DFT results

With DFT-LDA, we obtain for a Pd_Ni center (site 1 of 4) in Ni11CoFe4 (P4/mmm) (9.09% Pd doping) a DOS within ~0.4 eV of EF of 0.987 states/eV per atom, a spin polarization ratio near the Fermi energy of -52.55 %, a total magnetization of the cell of 19.04 μ_B and a highest spin moment of any atom of 2.800 μ_B.